{"formula": "tetragonal Ni5GaP", "sg": "P4/mmm", "case": "(100) biaxial strain, ε = -1.6%", "xc": "HSE12", "mean atomic volume [A^3/atom]": 11.0}
{"formula": "cubic TiMnIrRu", "sg": "F-43m", "xc": "DFT (r2SCAN)", "magnetization M [Bohr magnetons per atom]": 1.03}